DFT-LDA predicts that TiTaC2 [R-3m] has a DOS within ~0.2 eV of EF of 0.298 states/eV per atom and an average band velocity magnitude at EF of 6.696 10⁵ m/s.
GGA-PBE gives strontium titanate [Amm2] a total-energy difference E − E_P4mm of -0.26 meV per atom.
GGA-PBE predicts that SnGeO4 [Cmmm] (under biaxial strain of -3% in the (010) plane) has a cell length a of 6.331 Å, a unit-cell edge length b of 6.696 Å, a c-axis lattice parameter of 2.994 Å, a ρ_calc of 6.681 g/cc, a mean distance to the closest neighbouring atom of 1.901 Å and a shortest O–neighbor distance in the first coordination shell of 1.844 Å.
GGA-PBE predicts that Cu2GaAlO4 [C2/m] (remark: without LO-TO splitting) has a top zone-centre optical mode of 703 cm⁻¹.